a-Mg0.7Sc0.3O1.15/4H-SiC stack by r²SCAN (remark: a learned potential made the glass) => gate dielectric density 3.20 g/cm^3, electronic dielectric constant of the gate insulator 3.33